## amorphous In-Ga-Zn oxide (In:Ga:Zn = 2:1:2), O atom (of a hydroxyl; neighbours Ga at 1.98 Å (which has 4 O), In at 2.24 Å (5 O), In at 2.31 Å (6 O); H at 1.031 Å; 1.03 Å from the defect) at interstitial H (charge +1; as a hydroxyl; nearest metals In at 2.6 Å, In at 2.7 Å, Ga at 2.7 Å, In at 2.8 Å and In at 3.0 Å)
r2SCAN meta-GGA results
remark: such values missed their lab check; a learned potential made the glass; the sign means little, as η is near 1
C_Q(¹⁷O): -2.99 MHz
EFG tensor asymmetry: 0.92

## dimerized Si0.5Ge0.5(100)-(2×1) with all dimer atoms singly capped by hydrogen, etch step (*Ge)2(*SiH)Ge• + IF5(g) → (*Ge)2(*SiH)GeF + IF4(g) (the dangling bond taking F from IF5), 1.22 nm² cell
RPBE//r2SCAN+rVV10 results
remark: r2SCAN+rVV10 missed its lab check on barriers; a barrierless path may exist; one random arrangement of the alloy; semilocal DFT tends to lower or remove radicals' barriers
forward barrier from the adsorbed state: -0.11 eV
energy of the transition state with respect to the infinitely separated reactants: 0.07 eV